Compound  Case  Theory  Remark  Carbon 1s core-level binding-energy shift relative to carbon bonded to H, 2 carbon and Zr in gaseous cyclopentadienyltris(dimethylamino)zirconium [eV]  Initial-state part of the C 1s shift (relative to C bonded to H, 2 C and Zr in gaseous ZrCp(NMe2)3) [eV]
silanol-terminated SiO2 (α-cristobalite, (101) face) with 4.9 single ≡Si–OH sites per nm²  C atom (in C9H17N2O3Zr; bonded to H, 2 C and Zr; one of 5 alike) of the adsorbed product of the step O-Zr(C5H5)(NMe2)2* + O3 → O-Zr(C5H5)(NMe2)(NMeCH2-OOOH)* (earlier: ZrCp(NMe2)3 binds at O-H and loses NMe2 as HNMe2), θ = 0.61 nm⁻²  r2SCAN ΔSCF on r2SCAN+rVV10 geometries  not checked against measurements; the product may have lower forms  0.35  0.86